Simulation summary

Task: estimate the GGA-PBEsol result for ordered CuS$_{0.8}$Te$_{0.2}$ [I$\bar{4}$].
Answer: reflectance at 589 nm 78.01 %, refractive index at 589 nm 0.342, extinction coefficient at 589 nm 2.103, refractive index at 193 nm 1.837 and extinction coefficient at 193 nm 1.784

Task: estimate the DFT-LDA result for ordered HgSe$_{0.75}$S$_{0.25}$ [Cc] (remark: doubtful: the cells may differ in a second way, such as a distortion that only some of them made, so their differences needn't come from the stated change).
Answer: reflectance at 589 nm 37.34 %